At the MACE-MPA-0+D3(BJ) (machine-learned potential) level, monoclinic HgMg2O3 (C2/m) shows a formation enthalpy of -2.0 eV per atom.